Compound	Symmetry	System	Functional	Remark	Result
YSeF (11-20) surface	P63/mmc, #194	slab thickness = 9.9 Å	r2SCAN	-	ionization potential 6.52 eV
Rh4ScMg	F-43m, #216	neutral H in an interstitial position (H_i), 24-atom cell, μi = μi(pure element)	PET-MAD-S 1.6 (machine-learned potential)	-	defect formation energy -0.03 eV
TaS2H	R3m, #160	atomically thin sheet, 1 layer thick	HSE06+D3	-	theoretical Eg (direct) 3.700 eV
GaIn2P3	P21, #4	Ga-site Al (Al_Ga), 1 of 4 replaced	r2SCAN	-	lattice constant a 4.051 Å; lattice parameter b 6.673 Å; lattice constant c 10.77 Å; mean dopant-site bond length (CN = 4) 2.396 Å; relative variation of the volume per atom 0.048 %
AgRh2Y5	Fmmm, #69	Ag-site Cu (Cu_Ag), 1 of 4 replaced	PBEsol	-	density of states N(E) averaged over approximately EF ± 0.4 eV 0.911 states/eV per atom
Ti4C2O	C2/m	-	PBEsol	-	formation energy per atom -1.37 eV/atom
GaCoY (10-10) surface	P-62m, #189	slab thickness = 6.0 Å	PBEsol	-	work function Φ 3.26 eV
TiCoAl4	-	(010) film, about 10 Å thick (on the ordered crystal's own axes), with Pt for the outermost Al	PBEsol	-	mean NN distance 2.455 Å; out-of-plane distance between the outermost atoms 8.017 Å; nearest-neighbour distance from a substitution site to the rest of the slab 2.421 Å
PtSbAs (001) surface	P21/c, #14	slab thickness = 9.4 Å	PBEsol	-	density of states N(E) averaged over approximately EF ± 0.2 eV 0.263 states/eV per atom
HgP2	Pna21	-	SevenNet-l3i5 (machine-learned potential)	without LO-TO splitting	top zone-centre optical mode 419 cm⁻¹
MgHg2ZnTe4	P-4m2	-	HSE06	-	lattice constant a 4.548 Å; lattice constant c 12.87 Å; ρ 6.248 g/cc; mean NN distance 2.763 Å; average distance from Zn to its 4 nearest neighbors 2.693 Å
CaLa2CSn	P4/mmm, #123	neutral N in an interstitial position (N_i), 30-site supercell	HSE06	-	density of states N(E) averaged over approximately EF ± 0.4 eV 0.241 states/eV per atom
Y5Ge3	P63/mcm	Hf substituting for Y (8-fold site), 1 in 20	r2SCAN	-	density of states N(E) averaged over approximately EF ± 0.4 eV 0.567 states/eV per atom
CuCd2InSe4	Cm	(010) surface, 8.4 Å film	HSE06	-	ionization potential 5.74 eV
orthorhombic FeSi2	-	Si-site Co (Co_Si) (site 1 of 2), 1 of 16 replaced	PBEsol	-	theoretical gap between the highest occupied and lowest unoccupied levels 0.000 eV
SrPdSi3	I4mm	(100) surface, 6.4 Å film	PBEsol	doubtful	density of states N(E) averaged over approximately EF ± 0.2 eV 0.445 states/eV per atom